[r2SCAN] amorphous In-Ga-Zn-O (In:Ga:Zn = 1:2:1), O atom (bonded to 1 In and 2 Ga at 1.84 to 2.14 Å), defect-free, quenched sample 3 (remark: such values missed their lab check; a learned potential made the glass): ¹⁷O quadrupole coupling C_Q (eQV_zz/h) = 4.75 MHz, quadrupole asymmetry parameter η = 0.64
[r2SCAN] amorphous InGaZnO4 with a low mass density of 5.24 g cm⁻³, O atom (bonded to 3 In; to 3 In and 1 Zn without the defect; 3.14 Å from the defect) at an O vacancy holding two H (charge +2; as one H on metal and a hydroxyl; the missing O was bonded to 2 Ga and 1 Zn; nearest metals Ga at 1.9 Å, Ga at 1.9 Å, Zn at 2.6 Å, In at 3.6 Å and Ga at 3.8 Å) (remark: such values missed their lab check; a learned potential made the glass): ¹⁷O quadrupole coupling C_Q (eQV_zz/h) = 3.96 MHz, quadrupole asymmetry parameter η = 0.84